PBEsol run on monoclinic Pt₃RuGeSi₃ (space group Pm), at 16 GPa finished: theoretical VBM–CBM gap = 0.00 eV
vdW-DF-cx run on 4H-ZnS finished: theoretical VBM–CBM gap = 2.10 eV [measured: band gap 3.85 eV (4H)]
PBEsol run on ordered ZrSe₁.₇₅S₀.₂₅, nanosheet finished: theoretical VBM–CBM gap = 0.82 eV
LAK run on beta-Sn3N4 (space group P63/m), +1% uniaxial strain along [0001] finished: theoretical VBM–CBM gap = 0.81 eV [measured: unstrained Sn3N4 (γ, spinel, Fd-3m): band gap 1.55 eV]
PBE+D3 run on hexagonal ordered Sr₀.₅Ca₀.₅O (space group P6̄m2) finished: theoretical VBM–CBM gap = 3.08 eV
HSE06@PBE run on rhombohedral Li₂TaNbS₆ (space group R3), ε_biax = +2% in the (0001) plane, all other strains zero finished: theoretical VBM–CBM gap = 1.90 eV
HSE06 run on monoclinic As₂Se₃ (space group C2/m) finished: theoretical VBM–CBM gap = 0.96 eV [measured: As2Se3 (amorphous): optical gap 1.8 eV (300 K, optical absorption)]
PBE+D3(BJ) run on trigonal Sn₃S₂Se₄ (space group P3m1) finished: theoretical VBM–CBM gap = 0.60 eV